DFT results

P diffusion along the coincidence interface of Mo(110) with Ti-terminated TiN(111), domain-matched at 14:13 surface unit cells, 0.8° twist, TiN carrying strains of 0.2% and -2.7% | RPBE (remark: the same calculation in r2SCAN missed its lab check; an idealized interface) | migration barrier of the pair of substitutional P and a vacancy on Mo sites (along [-111]): 1.26 eV | migration barrier of the pair of substitutional P and a vacancy on Mo sites (along [1-12]): 1.26 eV | migration barrier of the P interstitial or interstitialcy (along [-111]): 2.49 eV | migration barrier of the P interstitial or interstitialcy (along [1-12]): 2.49 eV